Crystal	Space group	Functional	Remark	Heat of formation [eV atom⁻¹]	measured
GeHfSi₂Te₈	P3m1	PBE	-	0.3	-
ordered Sc₀.₅Ga₀.₅N	C2	PW91	doubtful: it includes the strain energy of another functional's geometry	-0.9	-
ZnSnO2	P4mm	PBE+D3	doubtful: it includes the strain energy of another functional's geometry	-1.1	-
CoSi	Fm3̄m	PBEsol	-	0.0	CoSi (P213): formation enthalpy -100 kJ/mol (298 K)